Calculations on Bi₂ZnB₂O₇ (bismuth zinc oxyborate) (Pba2) (using the r²SCAN-relaxed structure) with G0W0@r2SCAN, plus r2SCAN's shift by spin-orbit coupling yield a theoretical minimum direct band gap of 4.26 eV.
With HSE06+D3, we obtain for Pb₂V₂O₅(SeO₃)₂ (P1̄) a theoretical minimum direct band gap of 3.75 eV.